## amorphous In-Ga-Zn oxide (In:Ga:Zn = 1:4:1), H atom (of a hydroxyl; nearest O at 1.014 and 1.55 Å; its O has Ga at 1.85 Å (which has 4 O), Ga at 2.10 Å (5 O), In at 2.37 Å (5 O)) at interstitial H (charge -1; as a hydroxyl; nearest metals Ga at 2.2 Å, Ga at 2.7 Å, Ga at 2.7 Å, Ga at 2.8 Å and In at 3.0 Å)
HSE06 on r2SCAN geometries results
remark: such values missed their lab check, which had only other elements; a learned potential made the glass; metals trap two of the electrons, and in HSE06 such forms are almost never as stable as charge +1; includes a lasting rearrangement of the glass
quadrupole coupling C_Q of ²H: 0.168 MHz
field-gradient asymmetry η: 0.08

## otherwise saturated Cl/Si(001)-(2×1) surface, reaction Si3H8(g) → Si3H7* + H* (dissociative adsorption) at the two atoms of one dimer (bare Si and bare Si), 2.36 nm² cell
HSE06-D3(BJ)//r2SCAN+rVV10 results
remark: r2SCAN+rVV10 missed its lab check on barriers
activation barrier (from the adsorbed state): 0.24 eV
transition-state energy (relative to the separated reactants): -0.66 eV
reverse barrier: 2.00 eV
overall barrier (largest rise from any state to a later one): 0.24 eV

## wurtzite GaN in P63mc, Li on Ga's site next to Sc on Ga's site, charge -1, spin 1/2, about C1 symmetry, nucleus: Li with 4 N at 1.95 to 2.36 Å, part of the defect, 2.36 Å from the atom with the most spin
hybrid DFT (HSE06) results
isotropic ⁷Li hyperfine coupling a: -5.87 MHz
axial ⁷Li hyperfine coupling b (A∥ = a + 2b): 2.84 MHz
quadrupole coupling eQVzz/h of ⁷Li: -0.37 MHz
field-gradient asymmetry η: 0.15
net spin on the atom (in its Voronoi cell): 0.022 electrons
net s spin on the atom (in its PAW sphere): -0.001 electrons

## Al3Ta(110) surface in I4/mmm, #139, D022 structure, 16.3 Å slab, with a stepped cut in a cell of 5.42 × 8.50 Å, for the Ta atom 1.27 Å below the outermost atom
DFT (r2SCAN) results
Bader charge: -1.31 e
shortest Ta-Al distance: 2.642 Å

## 4H-SiC in P63mc, #186, Ti-for-Si substitution next to a Mg-for-Si substitution, 4H polytype, charge -1, spin 1/2, on the quasi-cubic site of Si and the quasi-cubic site of Si, about C1 symmetry, nucleus: C with 4 Si at 1.88 to 1.90 Å, 2.88 Å from the atom with the most spin
r2SCAN on HSE06 geometries results
remark: in a test radical the isotropic part was over 25% off the all-electron value
isotropic ¹³C hyperfine coupling a: 15.8 MHz
axial ¹³C hyperfine coupling b (A∥ = a + 2b): 6.38 MHz

## cubic Y2O3 in Ia-3, vacancy of Y, on the Y site with 6 O neighbours at a mean 2.28 Å, net spin 1 μB at charge 0 and 0 μB at charge -1
hybrid DFT (HSE06) results
remark: one charge is never the lowest (negative U); such values missed their lab check
relaxation energy (charge 0, from the geometry of charge -1): 1.50 eV
Huang Rhys factor (charge 0, from the geometry of charge -1): 37
effective phonon energy (charge 0, along the 0/-1 configuration coordinate): 37 meV
relaxation energy (charge -1, from the geometry of charge 0): 1.60 eV
Huang Rhys factor (charge -1, from the geometry of charge 0): 40
effective phonon energy (charge -1, along the 0/-1 configuration coordinate): 36 meV

## cubic InP in F-43m, #216, Cd-for-In substitution next to a Cd-for-In substitution, charge -1, spin 1/2, about C2v symmetry, nucleus: P with 3 In at 2.54 to 2.55 Å and 1 Cd at 2.58 Å, 4.14 Å from the atom with the most spin, mean of 2 alike
r2SCAN on HSE06 geometries results
remark: probably depends on the cell's size; the isotropic part lacks core polarization
isotropic ³¹P hyperfine coupling a: 59.2 MHz
axial ³¹P hyperfine coupling b (A∥ = a + 2b): 32.4 MHz

## orthorhombic Sb2Se3, interstitial Cr, in the growth that favours it most, with chemical potentials relative to the elements of -1.51 eV for Cr
r2SCAN+rVV10 with HSE06 band edges results
remark: a lower state may be missing; not checked against measurements
formation energy with Fermi level at valence band top (charge -3): 5.58 eV
formation energy with Fermi level at valence band top (charge -4): 7.09 eV
formation energy with Fermi level in mid gap: 1.27 eV

## Ta in Im-3m, #229, Sc diffusion by exchange with a vacancy, on Ta's site, paired with a vacancy of Ta
DFT (r2SCAN) results
remark: not checked against measurements
migration barrier (in all three dimensions): 0.82 eV
top of the highest hop in which the guest moves (above the lowest guest-vacancy pair): 0.42 eV
solute-vacancy binding energy (positive if they attract): 0.57 eV

## a-In–Ga–Zn–O with cation ratio In:Ga:Zn = 1:2:1, O atom (bonded to 1 In and 2 Ga; 2.98 Å from the defect) at an O vacancy (charge +2; the missing O was bonded to 2 In, 1 Ga and 1 Zn; nearest metals Ga at 2.1 Å, In at 2.3 Å, Zn at 2.6 Å, In at 3.1 Å and Zn at 3.3 Å)
HSE06 on r2SCAN geometries results
remark: such values missed their lab check; a learned potential made the glass
quadrupole coupling C_Q of ¹⁷O: 5.91 MHz

## reaction AlH3(N(CH3)3)* → AlH2(N(CH3)3)* + H* on Ir(111) precovered with 3.1 acac per nm², 1.61 nm² cell, acac: acetylacetonate
optB88-vdW//rev-vdW-DF2 results
remark: the same calculation in rev-vdW-DF2 missed its lab check on clean surfaces' barriers; the layer has a lower arrangement that the search missed; the layer rearranges into a higher form than its reference, and a lower one may exist; the search may have missed a lower arrangement of the layer; the clean surface's cell may differ in width
energy of the transition state less that on the clean surface, both relative to the gas: 1.11 eV

## polar orthorhombic (Pca21) Hf0.5Zr0.5O2 with Ho on 12.5% of the cation sites and compensating vacancies on 3.12% of the O sites, stress-free, one quasi-random Hf14Zr14Ho4O62 cell
DFT (r2SCAN) results
remark: not checked against measurements
Hill bulk modulus: 202 GPa
Hill shear modulus: 89 GPa

## reaction [Si(C2O4)2(OH)2]²⁻ + C2H2O4 ⇌ [Si(C2O4)3]²⁻ + 2 H2O in aqueous solution, ligand, in any protonation state: oxalate
r2SCAN-D4/SMD//B3LYP-D4 with no outer waters results
remark: not checked against measurements, and ωB97M-V/SMD's mean absolute error on binding constants is 9.3 log units
log10 of the equilibrium constant at 25 °C: 9.5

## clean (110) surface of tungsten, C atom (in CO; bonded to O, and to W of the surface) of the adsorbed product of the step W(CO)5* → W(CO)4* + CO* (earlier: W(CO)6 dissociates at its bond to CO), coverage 0.88 per nm²
PBEsol ΔSCF on r2SCAN+rVV10 geometries results
remark: its lab check passed, but had no case like this; the product may have lower forms
core-level C 1s binding energy (from the Fermi level, calibrated to one measured line): 285.37 eV

## a-Ga-Zn-O (cation ratio Ga:Zn = 5:1), O atom (bonded to 2 Ga and 1 Zn; 2.98 Å from the defect) at interstitial H (charge +1; as a hydroxyl; nearest metals Ga at 2.4 Å, Zn at 2.5 Å, Ga at 3.0 Å, Ga at 3.1 Å and Ga at 3.2 Å)
LAK on r2SCAN geometries results
remark: such values missed their lab check; a learned potential made the glass
quadrupole coupling C_Q of ¹⁷O: 5.35 MHz

## AlSc in Pm-3m, #221, Sn-for-Al substitution, rich limits set by the pure elements or spontaneous vacancies, ignoring other compounds
DFT (r2SCAN) results
remark: not checked against measurements
solution energy (Sc-rich, Sn from bulk Sn): -0.91 eV
solution energy (Al-rich, Sn from bulk Sn): 0.07 eV

## ZrO2(001) (monoclinic, hydroxylated, 7.5 bridging OH/nm²), band of the O-H stretch of hydrogen-bonded OH bonded to two Zr (3 modes per cell) at the reacting site before the step O-H* + MoO2Cl2 → O-MoO2Cl* + HCl, 1.1 nm² cell
rev-vdW-DF2 results
remark: such values missed their lab check in r2SCAN+rVV10
harmonic wavenumber (intensity-weighted mean): 3395 cm-1

## otherwise clean Si0.5Ge0.5(001)-(2×1) coherently strained to Si (−2.0% strain), reaction SbH* → Sb* + H* (decomposition of an adsorbed fragment; the group's H moves to a surface Si atom that is two bonds from its site) bridging the two atoms of one dimer (Si and Si), 2.36 nm² cell
rev-vdW-DF2//r2SCAN+rVV10 results
remark: r2SCAN+rVV10 missed its lab check on barriers; one random arrangement of the alloy
activation barrier: 0.31 eV
reverse barrier: 0.49 eV

## Nb2N in P-31m, interstitial Cl, most stable site, Cl taken from HCl with release of H2
PBEsol on rescaled r2SCAN geometries results
remark: not checked against measurements; the lowest interstitial has a host atom off its site, which may take a high barrier to reach; in the undisturbed crystal it would dissolve less, bind to vacancies more strongly and perhaps move faster
solution energy (without zero-point energy): 4.34 eV
solution energy (with zero-point energy from r2SCAN): 4.35 eV

## a-In–Ga–Zn–O with cation ratio In:Ga:Zn = 3:2:1, O atom (bonded to 2 In and 1 Ga at 1.85 to 2.19 Å), defect-free, quenched sample 5
r2SCAN with semicore states results
remark: such values missed their lab check; a learned potential made the glass
quadrupole coupling C_Q of ¹⁷O: 2.76 MHz

## amorphous In-Ga-Zn oxide (In:Ga:Zn = 2:1:3), O atom (of a hydroxyl; neighbours Zn at 1.93 Å (which has 5 O), In at 2.10 Å (6 O); H at 0.973 Å; 0.97 Å from the defect) at interstitial H (charge +1; as a hydroxyl; nearest metals Zn at 2.6 Å, Ga at 2.8 Å, In at 2.8 Å, In at 2.8 Å and Ga at 2.9 Å), 1 eV broadening, energy scale calibrated to ZnO's measured peak
LAK with a full core hole on r2SCAN geometries results
remark: such values missed their lab check; a learned potential made the glass; includes a lasting rearrangement of the glass
onset of the O K-edge absorption (where the cross-section reaches 0.25 Mb): 533.47 eV
centroid of the O K-edge absorption (over 528 to 548 eV): 539.52 eV
peak energy of the O K-edge absorption (1st of 2 peaks): 538.3 eV
peak energy of the O K-edge absorption (2nd of 2 peaks): 541.6 eV

## diffusion of the Al self-interstitial along the coincidence interface of NiAl(110) with Ta-terminated WC-type TaN(0001), matched at 13:20 surface cells, rotated by 16.1°, TaN strained by 1.5% and -0.6%
DFT (r2SCAN) results
remark: this method missed its lab check; an idealized interface; the defect's lowest form includes an antisite, and might come apart
segregation energy from the same defect in bulk NiAl (negative if bound): -3.47 eV

## the reaction SiHOC(CH3)(CHC(CH3)(O))* → SiOC(CH3)(CHC(CH3)(O))* + H* on Ru(10-11)
r2SCAN+rVV10//rev-vdW-DF2 results
remark: the same calculation in rev-vdW-DF2 missed its lab check; the saddle is mainly another motion than the bond's breaking
activation barrier from the adsorbed reactant: 0.08 eV

## gaseous PtF5, name: platinum pentafluoride
G0W0@ωB97X-D3(BJ)//ωB97X-D3(BJ) results
remark: not checked against measurements
binding energy of occupied level 7 (counted from the highest, with levels of like energy grouped): 15.9 eV
binding energy of occupied level 8 (counted from the highest, with levels of like energy grouped): 16.4 eV
binding energy of occupied level 9 (counted from the highest, with levels of like energy grouped): 16.7 eV
binding energy of occupied level 10 (counted from the highest, with levels of like energy grouped): 18.1 eV
binding energy of occupied level 11 (counted from the highest, with levels of like energy grouped): 18.2 eV
binding energy of occupied level 12 (counted from the highest, with levels of like energy grouped): 19.0 eV